Computed values

Br4 Pb1 Sr1 in P4/nmm by r²SCAN+D3(BJ) => volume 32.0 Å³/atom
TaNbAs2 in Imm2 by DFT (r2SCAN) => volume 17.5 Å³/atom